HfZrO₄ in P2₁ (-1.2% isotropic strain within the (001) plane) was studied in DFT-PBEsol, where its elastic strain energy equals 4.610 meV/atom and its average in-plane normal stress (+ tensile, − compressive) equals -5.165 GPa.

Within PET-OMat-S+D3(BJ) (machine-learned potential), InGa₃O₆ in Cm (under uniaxial strain of -1% in the [100] direction) is found to have an elastic strain energy of 0.458 meV/atom and a uniaxial stress (tension positive) of -1.286 GPa.

Cu₄In₃Sn in Pmm2 (under uniaxial strain of +1.2% in the [001] direction) was studied in DFT (r2SCAN) (remark: doubtful), where its elastic strain energy equals 0.764 meV/atom.

Ba₃AlAs₃ in Cmce (+1.5% [010]/[001] shear strain) was studied in MACE-MPA-0 (machine-learned potential), where its elastic strain energy equals 0.370 meV/atom and its shear stress equals 0.239 GPa.

Within MACE-MPA-0 (machine-learned potential), YSc₂InN₄ in I4̄m2 (under uniaxial strain of -1% in the [001] direction) is found to have an elastic strain energy of 1.030 meV/atom and a uniaxial stress (tension positive) of -2.639 GPa.

Nb₂CN in R3̄m (ε_biax = +2% in the (101̄0) plane, all other strains zero) was studied in PET-OMat-S (machine-learned potential), where its elastic strain energy equals 17.66 meV/atom and its average in-plane normal stress (+ tensile, − compressive) equals 11.65 GPa.

Within DFT-PBEsol, Ge2STe in Pm (+1% biaxial strain in the (001) plane) is found to have an elastic strain energy of 1.421 meV/atom and an average in-plane normal stress (+ tensile, − compressive) of 1.039 GPa.

PbSiGe2 in P-4m2 (-0.5% uniaxial strain along [110]) was studied in DFT-PBEsol, where its elastic strain energy equals 0.110 meV/atom and its uniaxial stress (tension positive) equals -0.276 GPa.

Within DFT-PBE, In2GaAlAs4 in Cm (+4.5% shear strain between [100] and [010]) is found to have an elastic strain energy of 4.097 meV/atom and a shear stress of 1.104 GPa.

Within optB88-vdW, CdI2-type HfSe₂ (-1.6% isotropic strain within the (0001) plane) is found to have an elastic strain energy of 6.192 meV/atom and an average in-plane normal stress (+ tensile, − compressive) of -2.515 GPa.

Within PET-MAD-S 1.6 (machine-learned potential), GeSiN₂O in Cm (ε_biax = -2.25% in the (100) plane, all other strains zero) is found to have an elastic strain energy of 12.95 meV/atom and an average in-plane normal stress (+ tensile, − compressive) of -7.315 GPa.

Within PET-MAD-S 1.6 (machine-learned potential), eulytine (Bi₄Si₃O₁₂) (uniaxial strain ∥ [001]: +1.6%, transverse dimensions constant) is found to have an elastic strain energy of 1.486 meV/atom and a uniaxial stress (tension positive) of 2.024 GPa.

Te in Pm-3m (-2% uniaxial strain along [110]) was studied in DFT-PBEsol (remark: doubtful), where its elastic strain energy equals 0.402 meV/atom.

Within PBE+D3(BJ), Ga₃B₃N₅As in P3m1 (-1.6% isotropic strain within the (0001) plane) is found to have an elastic strain energy of 7.523 meV/atom and an average in-plane normal stress (+ tensile, − compressive) of -7.575 GPa.

Within GFN1-xTB (tight binding), Ga₃AlO₆ in R3 (+3% isotropic strain within the (0001) plane) is found to have an elastic strain energy of 16.50 meV/atom and an average in-plane normal stress (+ tensile, − compressive) of 8.186 GPa.

Within DFT (r2SCAN), hematite (Fe₂O₃) (+3% isotropic strain within the (0001) plane) is found to have an elastic strain energy of 20.66 meV/atom and an average in-plane normal stress (+ tensile, − compressive) of 11.04 GPa.

Ge₃Si₅ in Cm (under uniaxial strain of -0.75% in the [100] direction) was studied in PET-OMat-S (machine-learned potential), where its elastic strain energy equals 0.538 meV/atom and its uniaxial stress (tension positive) equals -1.100 GPa.

Sr₂FeTaO₆ in P4/mmm (uniaxial strain ∥ [100]: +1.6%, transverse dimensions constant) was studied in SevenNet-0 (machine-learned potential), where its elastic strain energy equals 3.108 meV/atom and its uniaxial stress (tension positive) equals 4.646 GPa.

Ta2VC3 in C2/c (+2.25% shear strain between [100] and [010]) was studied in PET-MAD-S 1.6 (machine-learned potential), where its elastic strain energy equals 2.103 meV/atom and its shear stress equals 3.026 GPa.

33R-SiC in R3m (under uniaxial strain of +0.5% in the [11̄00] direction) was studied in DFT-PBE, where its elastic strain energy equals 0.375 meV/atom and its uniaxial stress (tension positive) equals 2.274 GPa.

Within PET-MAD-S 1.6 (machine-learned potential), NbCrGe in P6̄2m (uniaxial strain ∥ [0001]: +4.5%, transverse dimensions constant) is found to have an elastic strain energy of 23.85 meV/atom and a uniaxial stress (tension positive) of 10.99 GPa.

TaNbRu₂ in P4/mmm (-1.2% isotropic strain within the (001) plane) was studied in PET-OMat-S (machine-learned potential), where its elastic strain energy equals 4.468 meV/atom and its average in-plane normal stress (+ tensile, − compressive) equals -3.711 GPa.

SnSi₃ in Fmm2 (uniaxial strain ∥ [001]: +3%, transverse dimensions constant) was studied in DFT-PBEsol, where its elastic strain energy equals 7.608 meV/atom and its uniaxial stress (tension positive) equals 3.310 GPa.

Within PET-OMat-S (machine-learned potential), ScMnCo in Imma (+2.25% [010]/[001] shear strain) (remark: not the ground state) is found to have an elastic strain energy of 1.465 meV/atom and a shear stress of 1.504 GPa.

InGaAlN₃ in P3m1 (-0.75% isotropic strain within the (112̄0) plane) was studied in PET-OMat-S (machine-learned potential), where its elastic strain energy equals 1.640 meV/atom and its average in-plane normal stress (+ tensile, − compressive) equals -3.364 GPa.

BaSrHf₂O₆ in P4/mmm (under uniaxial strain of +1.2% in the [001] direction) was studied in DFT-PBEsol, where its elastic strain energy equals 1.877 meV/atom and its uniaxial stress (tension positive) equals 3.722 GPa.

TiO₂ in P3₁21 (under uniaxial strain of -0.5% in the [112̄0] direction) was studied in rigid-ion Morse (force field), where its elastic strain energy equals 0.097 meV/atom and its uniaxial stress (tension positive) equals -0.318 GPa.

Within DFT-PBEsol, In₃GaO₆ in R3 (-1.6% isotropic strain within the (101̄0) plane) is found to have an elastic strain energy of 5.287 meV/atom and an average in-plane normal stress (+ tensile, − compressive) of -4.193 GPa.

HfGe₂SiO₈ in Cmmm (under uniaxial strain of +1.2% in the [010] direction) was studied in MACE-MPA-0+D3(BJ) (machine-learned potential), where its elastic strain energy equals 2.060 meV/atom and its uniaxial stress (tension positive) equals 5.458 GPa.

Within MACE-MPA-0+D3(BJ) (machine-learned potential), Ga₂NP in Pm (-2% isotropic strain within the (100) plane) is found to have an elastic strain energy of 5.634 meV/atom and an average in-plane normal stress (+ tensile, − compressive) of -2.952 GPa.

Within DFT (r2SCAN), In2AsSb in P-4m2 (-0.75% biaxial strain in the (100) plane) is found to have an elastic strain energy of 1.030 meV/atom and an average in-plane normal stress (+ tensile, − compressive) of -0.711 GPa.

Within MACE-MPA-0 (machine-learned potential), Ba₂TiSnO₆ in Pmm2 (+1.5% isotropic strain within the (001) plane) is found to have an elastic strain energy of 5.198 meV/atom and an average in-plane normal stress (+ tensile, − compressive) of 3.853 GPa.